formula & symmetry & functional & mean electron effective mass [electron masses] \\
\hline
monoclinic Ca1 O8 Sr1 Zr3 & Cm & DFT-r2SCAN & 1.18 \\